Calculated properties

gas-phase reaction Nb(NEtMe)5 → Nb(NEtMe)4 + NEtMe by ωB97M(2)//PBE0-D3(BJ) (remark: not checked against measurements) -> BDE at 298 K 232.9 kJ mol⁻¹
the gas-phase reaction SiMe3 → SiMe2 + Me by CCSD(T)//PBE0-D3(BJ) -> BDE at 298 K 260.0 kJ mol⁻¹